Simulation summary

RPBE on r²SCAN geometries run on cubic AlRh (#221), dissolved Li, chemical potentials bounded by the elemental phases or spontaneous vacancy formation, competing compounds not considered (remark: the same calculation in r2SCAN missed its lab check; may not be converged with the cell's size; this route is in doubt) finished: activation energy for Al-vacancy-mediated diffusion at equilibrium under Rh-rich conditions, referenced to the most stable site = 2.20 eV, activation energy for Al-vacancy-mediated diffusion at equilibrium under Al-rich conditions, referenced to the most stable site = 4.11 eV
optB86b-vdW on r²SCAN geometries run on cubic AlNi (#221), dissolved V, chemical potentials bounded by the elemental phases or spontaneous vacancy formation, competing compounds not considered (remark: the same calculation in r2SCAN missed its lab check) finished: activation energy for Al-vacancy-mediated diffusion at equilibrium under Ni-rich conditions, referenced to the most stable site = 2.88 eV, activation energy for Al-vacancy-mediated diffusion at equilibrium under Al-rich conditions, referenced to the most stable site = 4.24 eV
PBEsol on r²SCAN geometries run on cubic AlOs (#221), dissolved Hf, chemical potentials bounded by the elemental phases or spontaneous vacancy formation, competing compounds not considered (remark: the same calculation in r2SCAN missed its lab check) finished: activation energy for Al-vacancy-mediated diffusion at equilibrium under Os-rich conditions, referenced to the most stable site = 6.40 eV, activation energy for Al-vacancy-mediated diffusion at equilibrium under Al-rich conditions, referenced to the most stable site = 7.34 eV
PBEsol on r²SCAN geometries run on Al3Sc (Pm-3m), dissolved Sb, rich limits set by the pure elements or spontaneous vacancies, ignoring other compounds (remark: the same calculation in r2SCAN missed its lab check) finished: activation energy for Al-vacancy-mediated diffusion at equilibrium under Al-rich conditions, referenced to the most stable site = 2.25 eV, activation energy for Al-vacancy-mediated diffusion at equilibrium under Sc-rich conditions, referenced to the most stable site = 1.62 eV
DFT-r2SCAN run on trigonal Al3Ni2 (#164), dissolved Fe, chemical potentials bounded by the elemental phases or spontaneous vacancy formation, competing compounds not considered (remark: this method missed its lab check) finished: activation energy for Al-vacancy-mediated diffusion at equilibrium under Ni-rich conditions, referenced to the most stable site = 3.13 eV, activation energy for Al-vacancy-mediated diffusion at equilibrium under Al-rich conditions, referenced to the most stable site = 5.85 eV
RPBE on r²SCAN geometries run on RuAl (Pm-3m), dissolved Os, rich limits set by the pure elements or spontaneous vacancies, ignoring other compounds (remark: the same calculation in r2SCAN missed its lab check; this route is in doubt) finished: activation energy for Al-vacancy-mediated diffusion at equilibrium under Ru-rich conditions, referenced to the most stable site = 5.88 eV, activation energy for Al-vacancy-mediated diffusion at equilibrium under Al-rich conditions, referenced to the most stable site = 9.69 eV